Simulation summary

PET-MAD-S 1.6 (machine-learned potential) run on orthorhombic GaAuGeTe4 (space group Aem2) finished: maximum phonon frequency at Γ (simulation cell) = 218.2 1/cm, energy relative to the ordered I-4 structure = 63.35 meV/atom
PBEsol run on tetragonal TiZrSrBaO6 (space group P4/nmm) finished: maximum phonon frequency at Γ (simulation cell) = 815.3 1/cm, energy relative to the ordered F-43m structure = -4.141 meV/atom
SevenNet-l3i5 (machine-learned potential) run on cubic perovskite NiKF3 (space group Pm-3m), under biaxial strain of +3% in the (001) plane finished: maximum phonon frequency at Γ (simulation cell) = 469.7 1/cm, strain energy E_s = 10.72 meV/atom, direction-averaged in-plane stress σ_ip (positive for tension) = 4.023 GPa
PBE run on monoclinic ZnMnS2 (space group Cm), (001) in-plane biaxial strain of +1%, no out-of-plane cell relaxation finished: maximum phonon frequency at Γ (simulation cell) = 306.7 1/cm, maximum site-projected spin moment = 3.934 Bohr magnetons, strain energy E_s = 1.784 meV/atom, direction-averaged in-plane stress σ_ip (positive for tension) = 1.360 GPa
PET-OMat-S (machine-learned potential) run on tetragonal Ni2Ir (space group I4/mcm) finished: maximum phonon frequency at Γ (simulation cell) = 282.2 1/cm
PBE+D4 run on tetragonal Ag2NaPS4 (space group P-42c) (remark: doubtful) finished: maximum phonon frequency at Γ (simulation cell) = 533.6 1/cm
PET-OMAD-S (machine-learned potential) run on orthorhombic MoZrO5 (space group Pmn2_1) finished: maximum phonon frequency at Γ (simulation cell) = 934.0 1/cm
LDA run on simple cubic Si finished: maximum phonon frequency at Γ (simulation cell) = 258.8 1/cm
MACE-MPA-0 (machine-learned potential) run on monoclinic HfSnSi2O8 (space group Cm) finished: maximum phonon frequency at Γ (simulation cell) = 880.9 1/cm, relative energy vs. the Pm ordering with 22% heteroatomic pairs = -13.82 meV/atom
MACE-MPA-0 (machine-learned potential) run on LaBiAl2O6 (space group P4/nbm) finished: maximum phonon frequency at Γ (simulation cell) = 711.2 1/cm, energy relative to the ordered I-42m structure = 1.105 meV/atom
PET-OMat-S (machine-learned potential) run on monoclinic InAlSc2N4 (space group C2) finished: maximum phonon frequency at Γ (simulation cell) = 655.2 1/cm, energy relative to the ordered Pmm2 structure = -11.21 meV/atom
rVV10 run on tetragonal GeO (space group P4/nmm) finished: maximum phonon frequency at Γ (simulation cell) = 446.5 1/cm
PET-MAD-S 1.6 (machine-learned potential) run on orthorhombic Sn2CdMgPbS5 (space group Amm2) finished: maximum phonon frequency at Γ (simulation cell) = 338.1 1/cm, relative energy vs. the I4mm ordering with 40% heteroatomic pairs = 0.269 meV/atom
SevenNet-l3i5+D3(BJ) (machine-learned potential) run on trigonal Ga2TeSe (space group P-3m1), P-3m1-type order, 15% pairs of dissimilar atoms finished: maximum phonon frequency at Γ (simulation cell) = 264.4 1/cm, relative energy vs. the P-6m2 ordering with 30% heteroatomic pairs = -3.056 meV/atom
PET-OMat-S (machine-learned potential) run on MoS2, sheet finished: maximum phonon frequency at Γ (simulation cell) = 432.1 1/cm
PBE run on rhombohedral ScGa3O6 (space group R-3), R-3-type order, 50% pairs of dissimilar atoms finished: maximum phonon frequency at Γ (simulation cell) = 666.5 1/cm, energy relative to the ordered R3 structure = 3.353 meV/atom
SevenNet-0 (machine-learned potential) run on CaMgCrO4 (space group Fmm2) (remark: not the ground state) finished: maximum phonon frequency at Γ (simulation cell) = 650.6 1/cm
SevenNet-0 (machine-learned potential) run on rhombohedral InNO3 (space group R3m) (remark: doubtful: it relaxed to a cell whose proportions differ from the given one's by over 8%) finished: maximum phonon frequency at Γ (simulation cell) = 1293 1/cm
vdW-DF2 run on alpha-PbO finished: maximum phonon frequency at Γ (simulation cell) = 365.7 1/cm
MACE-MPA-0 (machine-learned potential) run on orthorhombic GePdO2 (space group Imma) (remark: doubtful: it relaxed to a cell whose proportions differ from the given one's by over 8%) finished: maximum phonon frequency at Γ (simulation cell) = 584.0 1/cm
SevenNet-0 (machine-learned potential) run on rock-salt SnS finished: maximum phonon frequency at Γ (simulation cell) = 241.7 1/cm
PET-OMat-S (machine-learned potential) run on orthorhombic ZnMgSe2 (space group Imma) finished: maximum phonon frequency at Γ (simulation cell) = 292.2 1/cm, energy relative to the ordered R-3m structure = -6.831 meV/atom
MACE-MPA-0 (machine-learned potential) run on MnSe (space group I-4m2), -2% biaxial strain in the (110) plane (remark: doubtful) finished: maximum phonon frequency at Γ (simulation cell) = 184.0 1/cm, strain energy E_s = 2.795 meV/atom, direction-averaged in-plane stress σ_ip (positive for tension) = -0.833 GPa
MACE-MPA-0 (machine-learned potential) run on monoclinic MnMgOSe (space group Pm) finished: maximum phonon frequency at Γ (simulation cell) = 295.9 1/cm